Computed values

hexagonal Mo2SiAs (P-6m2) was studied in r²SCAN, where its volume equals 15.5 Å³/atom. Within r²SCAN+rVV10, monoclinic NaMg2BiSe (P2_1/c) is found to have a volume of 27.1 Å³/atom. Within r²SCAN, tetragonal Tl2In4Ga4Te19 (P-4) is found to have a volume of 34.3 Å³/atom. Li3Mg2ZnAs3 (Imm2) was studied in r²SCAN, where its volume equals 18.7 Å³/atom.